ordered MgTe₀.₅Se₀.₅ (R3m) | r2SCAN+rVV10, for one domain at 0 K | absolute c-axis piezoelectric strain coefficient d_33 5.2 pC/N